DFT results

DFT (r2SCAN) run on AgCuIn2Se4 (space group I-42m), (100) surface, 14.8 Å film finished: surface formation energy = 0.81 J/m^2
r2SCAN+D3(BJ) run on YSnSe2O (space group Cmme, No. 67) finished: DOS within ~0.4 eV of E_F = 0.170 states/eV per atom
hybrid DFT (HSE06) run on gadolinium tantalate (space group P2/c, No. 13), chromium atom occupying a tantalum lattice site (CrTa), on 1 of 4 sublattice sites finished: calculated E_LUMO − E_HOMO = 2.413 eV, net μ_spin per cell = 29 μB, maximum local spin moment = 6.944 μB
DFT-PBEsol run on CrZrTaC3 (space group Imm2, No. 44) finished: bulk modulus B_0 = 262 GPa
DFT-PBEsol run on Pt4B (space group R-3m, No. 166) finished: cell volume per atom = 13.9 Å^3/atom
SevenNet-0 (machine-learned potential) run on KTlO2 (space group R-3m) finished: cell volume per atom = 16.5 Å^3/atom
HISS run on Ca2CuNiSi4 (space group Imm2, No. 44) finished: calculated bandgap = 0.00 eV
N12 run on MoNi2Al (space group P4/mmm, No. 123), manganese atom occupying a molybdenum lattice site (MnMo), on 1 of 8 sublattice sites finished: DOS within ~0.4 eV of E_F = 0.762 states/eV per atom, DOS spin polarization near E_F = -3.17 %, net μ_spin per cell = 3.037 μB, maximum local spin moment = 2.878 μB